DFT results

formula; case; theory; remark; result
Ga₂O₃ with an amorphous structure; "O vacancy (charge +1; the missing O was bonded to 3 Ga; nearest metals Ga at 1.9 Å, Ga at 2.3 Å, Ga at 2.5 Å, Ga at 2.7 Å and Ga at 2.9 Å)"; HSE06 hybrid DFT; "not checked against measurements; a learned potential made the glass; the structure isn't a minimum in HSE06"; energy with respect to the mean of the two adjacent charge states (positive means this state is never stable) 0.83 eV
gas-phase ion-pair formation e⁻ + WEtCl5 → WEtCl4⁺ + Cl⁻ + e⁻; -; r2SCAN-D4//ωB97X-D3(BJ); not checked against measurements; reaction threshold energy from thermochemistry at 0 K 6.44 eV
the gas-phase ion-pair formation e⁻ + B(vinyl)Cl2 → BCl2⁺ + C2H3⁻ + e⁻; -; PBE0-D3(BJ)//ωB97X-D3(BJ); not checked against measurements; reaction threshold energy from thermochemistry at 0 K 11.78 eV
single Cu adatom at a close-packed step on Cu(100) with Mn in every other edge site; -; RPBE; "the same calculation in r2SCAN+rVV10 missed its lab check on barriers; the added element's arrangement is assumed"; "hopping activation energy on the upper side of the step, on the terrace 0.519 eV; migration barrier along the step bottom, by hopping 0.319 eV; barrier for adatom descent by rolling over the step edge, from the upper-edge site 0.588 eV; saddle-point energy for hopping down the step relative to the terrace-diffusion saddle point 0.044 eV; push-out barrier for step descent, from the upper edge 0.427 eV; ES barrier for descent by exchange, E_saddle(step) − E_saddle(terrace) -0.117 eV"